{"compound": "AcCo2Si2", "space_group": "Pnma", "system": "(001) surface, no spin", "method": "r2SCAN", "work function [eV]": 2.53}
{"compound": "Sr₃Mg₃Al₈ intermetallic", "space_group": "Immm, orthorhombic", "method": "r2SCAN", "formation energy [eV/atom]": -0.22}
{"compound": "lithium lead cadmium selenide (Li₂PbCd₂₁Se₂₄)", "space_group": "R3, rhombohedral", "method": "r²SCAN+rVV10", "formation energy [eV/atom]": -0.72}
{"compound": "calcium iridium phosphide (CaIr₂P₂)", "space_group": "P3₂21, trigonal", "system": "(101̄1) slab", "method": "r2SCAN", "surface energy [J/m2]": 1.40}
{"compound": "yttrium silicide (Y₅Si₃)", "space_group": "I4/mcm, tetragonal", "method": "PBEsol", "density [g/cm³]": 4.70, "energy above competing phases [meV/atom]": 40, "states at Fermi level [per eV per atom]": 1.28, "experimental value": "Y5Si3 (P63/mcm): density 4.514 g/cm³ (X-ray)"}
{"compound": "K4Mo14N21", "space_group": "P-6", "method": "r2SCAN", "formation energy [eV/atom]": -0.53}
{"compound": "iron silicide (Fe₅Si₃)", "space_group": "P6₃/mcm, hexagonal", "method": "r2SCAN", "formation energy [eV/atom]": -0.24, "experimental value": "formation enthalpy -245 kJ/mol (298 K)"}
{"compound": "Ni₁₈SiSb₁₇", "space_group": "P6̄2m, hexagonal", "method": "r2SCAN", "bulk modulus [GPa]": 127}
{"compound": "Lu₁₂Zr₁₀GeSiO₄₂", "space_group": "P1, triclinic", "method": "r2SCAN", "bulk modulus [GPa]": 114}
{"compound": "barium lanthanum antimonide (Ba₃La₂Sb₃)", "space_group": "P6₃/mcm, hexagonal", "method": "r2SCAN", "volume [Å³/atom]": 38.4}
{"compound": "Hf6O11S", "space_group": "P21/c", "method": "r2SCAN", "shear modulus [GPa]": 93, "Young's modulus [GPa]": 241}
{"compound": "actinium telluride (Ac₂Te₃)", "space_group": "Fddd, orthorhombic", "system": "nonmagnetic calculation", "method": "r²SCAN+rVV10", "formation energy [eV/atom]": -1.80}
{"compound": "rubidium yttrium telluride (RbY₇Te₂₀)", "space_group": "P1̄, triclinic", "method": "r²SCAN+rVV10", "formation energy [eV/atom]": -1.15}
{"compound": "Na₃AsSe₃", "space_group": "P2₁3, cubic", "method": "r²SCAN+rVV10", "magnetic moment [μB/atom]": 0.00}
{"compound": "CuNO₃", "space_group": "Cc, monoclinic", "method": "r²SCAN+U+rVV10", "density [g/cm³]": 3.60, "energy above competing phases [meV/atom]": 149}
{"compound": "Pt₂FeGa intermetallic", "space_group": "I4/mmm, tetragonal", "system": "(112) slab", "method": "r2SCAN", "adsorption energy of O by r2SCAN [eV]": 0.20}